Simulation summary

hexagonal Zn3RhCa2 (P63/mmc) was studied in LDA, where its calculated E_gap equals 0.00 eV.
Within HSE06, the (010) surface of SrCuInSe3 (P21/m) (6.1 Å film) is found to have a calculated E_gap of 1.77 eV.
Within HSE12s, the (010) surface of Sr3InAlSi2 (Imm2) (9.5 Å film) is found to have a calculated E_gap of 0.00 eV.
Within PBEsol, Ti2CuAl2 (Fmm2) is found to have a calculated E_gap of 0.00 eV.
Within LDA+U, orthorhombic ZnCdMgS3(100) surface (Imm2) (t_film = 7.9 Å) is found to have a calculated E_gap of 2.13 eV.
Within HSE06, tetragonal PdPt2(110) surface (I4/mmm) (t_film = 9.8 Å) is found to have a calculated E_gap of 0.00 eV.
A (010) film of TiRh2 (about 12 Å thick) was studied in HSE06, where its calculated E_gap equals 0.00 eV.
triclinic SnZrGeSiO8 (P1) was studied in HSE06@PBE, where its calculated E_gap equals 5.02 eV.
Within HSE06, laurionite-type SrHOI(010) surface (t_film = 8.4 Å) is found to have a calculated E_gap of 4.51 eV.
orthorhombic MoW3Nb(010) surface (Fmm2) (t_film = 6.7 Å) was studied in HSE06, where its calculated E_gap equals 0.00 eV.
Within r2SCAN50, tetragonal Ta2ZnCaN2O4 (I-42m) is found to have a calculated E_gap of 5.14 eV.
A (100) film of TiTaSi (about 11 Å thick (on the ordered crystal's own axes), with Zr for the outermost Ti) was studied in HSE06, where its calculated E_gap equals 0.00 eV.